First-principles data

TASK on r2SCAN geometries predicts that carbon-doped c-BN (F-43m) (C on 6.25% of B sites, 5.3×10²¹ C atoms per cm³) (ordered neutral dopants, r2SCAN lattice parameters of the pristine host, site symmetry 3m, spin-orbit coupling neglected) (remark: not checked against measurements; one dopant per cell can't show mixed charge states) has a number of mobile carriers per dopant in the bands of the host of 0.00.
r²SCAN predicts that Al_Ga-doped α-Ga2O3 (R-3c) at 6.25% Ga-site occupancy (2.6×10^21 cm^-3) (periodic dopants in charge state q = 0, undoped lattice parameters from r2SCAN, w/o SOC) (remark: not checked against measurements) has a number of mobile carriers per dopant in the bands of the host of 0.00.
LAK on r2SCAN+rVV10 geometries gives 2H-MoTe2 (P63/mmc) with F on 6.25% of the Te sites (1.6×10²¹ cm⁻³) (bulk layered crystal, periodic array of neutral dopants, at the undoped r2SCAN+rVV10 lattice, site symmetry 3m, no spin-orbit coupling) (remark: not checked against measurements; another form is close in energy, and other methods may prefer it; one dopant per cell can't show mixed charge states) a number of mobile carriers per dopant in the bands of the host of 0.00.
HSE06 on r2SCAN geometries gives MgZnO2(Pmc21):Ge_Mg 6.25%, 1.3×10²¹ cm⁻³ (periodically doped ordered alloy, neutral impurities, r2SCAN cell parameters from before doping, excluding SOC) (remark: not checked against measurements; one dopant per cell can't show mixed charge states) a number of mobile carriers per dopant in the bands of the host of 0.00.
HSE06 on r2SCAN geometries predicts that the P63mc phase of AlN incorporating 1.3×10²¹ Sb atoms per cm³ in place of 2.78% of its N atoms (periodic dopants in charge state q = 0, undoped lattice parameters from r2SCAN, w/o SOC) (remark: not checked against measurements) has a number of mobile carriers per dopant in the bands of the host of 0.00 and a calculated E_g (undoped host) of 5.582 eV.
HSE06 on r2SCAN geometries predicts that Mn-doped 4H-SiC (P6₃mc, 1.3×10²¹ cm⁻³, 2.78% of Si sites substituted) (neutral dopant in a periodic supercell, quasi-cubic site with 4 C neighbors, undoped r2SCAN lattice parameters, 3m site symmetry, without SOC) (remark: not checked against measurements; another form is close in energy, and other methods may prefer it; one dopant per cell can't show mixed charge states) has a number of mobile carriers per dopant in the bands of the host of 0.00.
LAK on r2SCAN+rVV10 geometries predicts that hexagonal 2H-MoSe2 (P63/mmc) with Se sites 1% occupied by S (3.2×10²⁰ dopants/cm³) (neutral dopants periodically arranged in the layered bulk, cell fixed to the undoped r2SCAN+rVV10 one, spin-orbit interaction omitted) (remark: not checked against measurements) has a number of mobile carriers per dopant in the bands of the host of 0.00.
HSE06 on r2SCAN geometries predicts that W_Ga-doped α-Ga2O3 (R-3c) at 6.25% Ga-site occupancy (2.6×10^21 cm^-3) (periodic dopants in charge state q = 0, undoped lattice parameters from r2SCAN, w/o SOC) (remark: not checked against measurements; one dopant per cell can't show mixed charge states) has a number of mobile carriers per dopant in the bands of the host of 0.00.
TASK on r2SCAN geometries predicts that rutile GeO2 (P42/mnm) with a 6.25% Hf fraction on the Ge sublattice (2.2×10²¹ cm⁻³) (periodic dopants in charge state q = 0, undoped lattice parameters from r2SCAN, w/o SOC) (remark: not checked against measurements) has a number of mobile carriers per dopant in the bands of the host of 0.00.
TASK on r2SCAN geometries predicts that SnO2 (P42/mnm) with Se on 1.04% of the O sites (5.7×10²⁰ cm⁻³) (periodic array of neutral dopants, at the undoped r2SCAN lattice, site symmetry m, no spin-orbit coupling) (remark: not checked against measurements; another form is close in energy, and other methods may prefer it) has a number of mobile carriers per dopant in the bands of the host of 0.00.
r²SCAN gives rutile GeO2 (P42/mnm) with Ti on 6.25% of the Ge sites (2.2×10²¹ cm⁻³) (periodic array of neutral dopants, at the undoped r2SCAN lattice, no spin-orbit coupling) (remark: not checked against measurements) a number of mobile carriers per dopant in the bands of the host of 0.00.
HSE06 on r2SCAN geometries gives 4H-SiC (P63mc) with Ti on 1.56% of the Si sites (7.6×10²⁰ cm⁻³) (periodic array of neutral dopants, site beside 4 C (quasi-cubic), at the undoped r2SCAN lattice, site symmetry 3m, no spin-orbit coupling) (remark: not checked against measurements; another form is close in energy, and other methods may prefer it) a number of mobile carriers per dopant in the bands of the host of 0.00 and a calculated bandgap from the top of the filled bands to the bottom of the empty bands in the doped cell, on the sampled k-mesh of 3.102 eV.
r²SCAN gives AlAs (F-43m) with O on 1.56% of the As sites (3.4×10²⁰ cm⁻³) (periodic array of neutral dopants, at the undoped r2SCAN lattice, site symmetry 3m, no spin-orbit coupling) (remark: not checked against measurements; one dopant per cell can't show mixed charge states) a number of mobile carriers per dopant in the bands of the host of 0.00.
r2SCAN on r2SCAN+rVV10 geometries gives hexagonal 2H-MoTe2 (P63/mmc) with Te sites 1% occupied by S (2.6×10²⁰ dopants/cm³) (neutral dopants periodically arranged in the layered bulk, cell fixed to the undoped r2SCAN+rVV10 one, spin-orbit interaction omitted) (remark: not checked against measurements) a number of mobile carriers per dopant in the bands of the host of 0.00.
HSE06 on r2SCAN geometries gives rutile GeO2 (P42/mnm) with a 4.17% Sn fraction on the Ge sublattice (1.5×10²¹ cm⁻³) (periodic dopants in charge state q = 0, undoped lattice parameters from r2SCAN, w/o SOC) (remark: not checked against measurements) a number of mobile carriers per dopant in the bands of the host of 0.00, a calculated E_g (undoped host) of 3.720 eV and a calculated bandgap from the top of the filled bands to the bottom of the empty bands in the doped cell, on the sampled k-mesh of 3.817 eV.
TASK on r2SCAN geometries gives 3C-SiC (F-43m) with S on 3.12% of the Si sites (1.5×10²¹ cm⁻³) (periodic array of neutral dopants, at the undoped r2SCAN lattice, site symmetry 3m, no spin-orbit coupling) (remark: not checked against measurements; one dopant per cell can't show mixed charge states) a number of mobile carriers per dopant in the bands of the host of 0.00.